DFT results

Formula; Space group; Case; Theory; Strain energy [meV per atom]; Average of the two in-plane principal stresses (tension taken as positive) [GPa]
high-pressure δ-V2O5; -; +1.5% biaxial strain in the (010) plane; r2SCAN meta-GGA; 3.837; 3.951
L11 PtCu; -; +4.5% biaxial strain in the (11-20) plane, other dimensions held; MEAM (force field); 62.34; 14.16
ordered Ge0.625Si0.375; No. 8; +2% biaxial strain in the (010) plane, other dimensions held; DFT-LDA; 10.29; 3.727
Al1 In1 Li2 S3 Se1; No. 1; +0.8% biaxial strain in the (001) plane; PET-MAD-S 1.6 (machine-learned potential); 0.383; 0.343